Simulation summary

compound, symmetry, system, functional, result
trigonal Rb₂KNb₃O₉, P3m1, -, DFT-PBEsol, median photon energy hν for optical transitions 5.473 eV
orthorhombic LiAgAl₂Sn₂Se₈, Imm2, +1.5% uniaxial strain along [001], TASK, median photon energy hν for optical transitions 5.832 eV
Sr3ZnO4, Amm2, on the lattice of Ba3ZnO4, DFT-PBEsol, median photon energy hν for optical transitions 6.457 eV
Ba3ZnO4, Amm2, -, DFT-PBEsol, median photon energy hν for optical transitions 6.835 eV
tetragonal CaZrNb₂O₈, I4̄m2, +4.5% shear strain between [110] and [001], DFT-PBEsol, median photon energy hν for optical transitions 7.432 eV; ΔE vs. the undeformed cell 2.202 meV/atom; σ_shear 1.155 GPa
cubic As₄GeS₈, F4̄3m, -, HSE06+BSE, median photon energy hν for optical transitions 3.852 eV
2H-tungsten ditelluride, -, -, DD-RSH-CAM, median photon energy hν for optical transitions 3.981 eV
orthorhombic bismuth chloride, Pmmn, -, r2SCAN+D3(BJ), median photon energy hν for optical transitions 5.872 eV
orthorhombic ScSeCl, Pmmn, -, r2SCAN+D3(BJ), median photon energy hν for optical transitions 5.190 eV
orthorhombic Au₂CdGeS₄, Pmn2₁, -, DFT-PBEsol, median photon energy hν for optical transitions 4.311 eV
Cu2ZnSiTe4, Aem2, -, DFT-PBEsol, median photon energy hν for optical transitions 2.946 eV; E − E(I4̄2m ordering) 3.295 meV/atom
monoclinic silver indium telluride, P2₁, -, B1WC, median photon energy hν for optical transitions 4.089 eV
tetragonal Pb₂HfSnO₆, P4/mmm, -, G0W0+BSE, median photon energy hν for optical transitions 5.814 eV
monoclinic InGa₆P₄Sb₃, Cm, +1.5% uniaxial strain along [010], mTASK, median photon energy hν for optical transitions 4.643 eV
SrCaAl2O5, Cm, -, DFT-PBEsol, median photon energy hν for optical transitions 9.944 eV
hexagonal CaMgGe, P6̄2m, +2.4% uniaxial strain along [0001], SOGGA11, "median photon energy hν for optical transitions 2.202 eV; ΔE vs. the undeformed cell 3.018 meV/atom; uniaxial stress (+ tensile, − compressive) 1.852 GPa"